First-principles data

| compound | space group | system | method | remark | result |
|---|---|---|---|---|---|
| BaNiSi (001) | Cmce | 3.8 Å thick | r²SCAN+rVV10 | - | computed minimum direct energy gap 0.601 eV |
| Hg2ZnSTe2 | I-4m2 | - | HSE06 hybrid DFT | - | computed minimum direct energy gap 0.543 eV; hole conductivity effective mass (directional harmonic mean) 0.123 m_e |
| BaSbAsO₆ | P312 | - | HSE06 hybrid DFT | - | computed minimum direct energy gap 5.205 eV |
| HfSnPtSe₆ | R3 | 2D sheet, 1 ML | HSE06+D3(BJ) | - | computed minimum direct energy gap 2.047 eV; hole conductivity effective mass (directional harmonic mean) 0.307 m_e |
| Ba₃MoO₆ (010) | C2/m | 12.1 Å thick | r²SCAN+D3(BJ) | doubtful: the cells may differ in a second way, such as a distortion that only some of them made, so their differences needn't come from the stated change | computed minimum direct energy gap 2.842 eV |
| Be₃ZnO₄ | I4̄2m | - | HISS | - | computed minimum direct energy gap 7.506 eV |
| tetragonal scheelite BiVO₄ (101) | - | 4.7 Å thick | HISS | - | computed minimum direct energy gap 5.114 eV |
| In₂Ga₃AsSb₄ (010) | Imm2 | 8.8 Å thick | HISS | - | computed minimum direct energy gap 1.042 eV |
| MgCu₂In₂S₅ (010) | Cm | 3.9 Å thick | DFT (PBEsol) | - | computed minimum direct energy gap 1.153 eV |
| Cd₃Hg₂Te₅ (100) | Imm2 | 6.9 Å thick | r2SCAN meta-GGA | - | computed minimum direct energy gap 1.492 eV |
| KIrS₂ | - | (112̄0)-oriented film, ~11 Å thick, indexed on the ordered crystal's axes, outermost K replaced by Cs | sX-LDA | - | computed minimum direct energy gap 1.157 eV |
| Zn₂OS (110) | I4̄2d | 5.2 Å thick | HSE06 hybrid DFT | - | computed minimum direct energy gap 3.189 eV |